the gas-phase dissociative ionization e⁻ + Si(OMe)3(O2CH) → Si(OMe)2(O2CH) + OCH3⁺ (rearranged) + 2 e⁻
functional: ωB97M-V//ωB97X-D3(BJ)
remark: not checked against measurements
thermodynamic threshold (T = 0 K): 12.16 eV

HNEt2 adsorbed on bare monoclinic ZrO2(-111), coverage 0.75 per nm², intact
functional: r2SCAN+rVV10
shortest N_ads–Zr_surf bond distance: 2.40 Å
largest C-N bond length change upon adsorption: 0.031 Å
largest C-H bond length change upon adsorption: -0.014 Å

gaseous ZnClI⁻, doublet, anion of: chloroiodozinc
functional: ωB97X-D3(BJ)
harmonic wavenumber of normal mode 1 of 3 in order of increasing frequency: 71 1/cm
harmonic wavenumber of normal mode 2 of 3 in order of increasing frequency: 180 1/cm
harmonic wavenumber of normal mode 3 of 3 in order of increasing frequency: 297 1/cm

3C-SiC [F-43m], vacancy of C next to a vacancy of Si, 3C polytype, charge -1, spin 1/2, about Cs symmetry, nucleus: C with 3 Si at 1.79 to 1.80 Å, 3.3 Å from the atom with the most spin, mean of 2 alike
functional: PBEsol on HSE06 geometries
A_iso(¹³C): 33.1 MHz
¹³C anisotropic hyperfine parameter b (A∥ = a + 2b): 12.9 MHz
net spin within the atom's Voronoi cell: 0.153 electrons